DFT results

compound & system & functional & remark & result \\
\hline
pristine C54 TiSi$_2$(001) & surface Ti atom (bonded to 8 Si, and to Cl of the adsorbate; 0.1 Å above the adsorbate-free surface's top heavy atom) beside reacted MoO2Cl2 (split into ClMoO2 (on Si and Ti) and Cl (on Ti)), adsorbate coverage of 0.64 per nm² & RPBE ΔSCF on r2SCAN+rVV10 geometries & its lab check passed, but had no case like this; the thin slab distorts; the surface is metastable, as it has a lower form; its calibration, in a metal, may not carry over; other products may be lower & core-level Ti 2p3/2 binding energy (from the Fermi level, calibrated to one measured line) 454.26 eV \\
pristine (110) facet of rutile-type TiO$_2$ & surface Ti atom (bonded to 5 O; 1.4 Å below the surface's top heavy atom; one of 6 alike) & HSE06 ΔSCF on r2SCAN+rVV10 geometries & its calibration, in a metal, may not carry over; less sure, as electrons probably drifted into a level that the hole pulls down; less sure for a transition metal in a compound & core-level Ti 2p3/2 binding energy (from the vacuum level, calibrated to one measured line) 464.11 eV \\
TiN(111), with a full layer of O in the places of the next N & - & r2SCAN ΔSCF on r2SCAN+rVV10 geometries & its lab check passed, but had no case like this; an idealized termination; its calibration, in a metal, may not carry over & core-level Ti 2p3/2 binding energy (interior line, in the bulk, from the Fermi level, calibrated to one measured line) 454.73 eV \\
TiN(001)/a-HfO$_2$/TiN(001) stack with 5.2 extra O atoms per nm² & Ti atom (bonded to 2 O at 1.85 to 2.20 Å and 4 N at 2.07 to 2.15 Å; bonded to the added O; in the electrode's outer plane) at O on N's site (in the electrode's outer plane) in a stack & PBEsol ΔSCF on r2SCAN geometries & atoms' shifts narrowly missed their lab check; one small model of the interface; the stack has a lower, rebuilt form & core-level Ti 2p3/2 binding energy (from the Fermi level, calibrated to one measured line) 456.06 eV; core-level Ti 2p binding-energy shift (relative to the mean line inside the electrode without the defect) 0.55 eV; initial-state part of the Ti 2p shift (relative to the mean line inside the electrode without the defect) 0.45 eV; final-state (screening) part of the Ti 2p shift (relative to the mean line inside the electrode without the defect) 0.10 eV \\